Computed values

at 0 K, r2SCAN+rVV10 run on Ag3AuCs4I8 (space group Pm, #6) finished: maximum clamped Pockels coefficient r^S = 12.75 pm/V, n³r^S in the optimum orientation = 100.2 pm/V, maximum clamped n³r/ε (ε along the applied field) = 10.74 pm/V
at 0 K, r2SCAN run on BrO3Rb (space group R3m, #160) finished: maximum clamped Pockels coefficient r^S = 2.67 pm/V, n³r^S in the optimum orientation = 10.2 pm/V, maximum clamped n³r/ε (ε along the applied field) = 1.88 pm/V
at 0 K, r2SCAN run on defect chalcopyrite CdGa2Se4 (space group I-4, #82) finished: maximum clamped Pockels coefficient r^S = 4.49 pm/V, maximum clamped electro-optic figure of merit n³r = 75.4 pm/V, clamped n³r/ε in the optimal direction (ε parallel to the applied field) = 7.69 pm/V
at 0 K, the Pockels tensor run on Ca3O9TiZr2 (space group Pnma, #62) finished: maximum clamped Pockels coefficient r^S = 0.00 pm/V, maximum clamped n³r/ε (ε along the applied field) = 0.00 pm/V, n³r^S in the optimum orientation = 0.0 pm/V